rev-vdW-DF2 run on free-standing monolayer 2H-MoS₂ with F replacing S next to a vacancy of S in the opposite S plane finished: thermodynamically stable charge state with the Fermi level at mid-gap = 0.00 e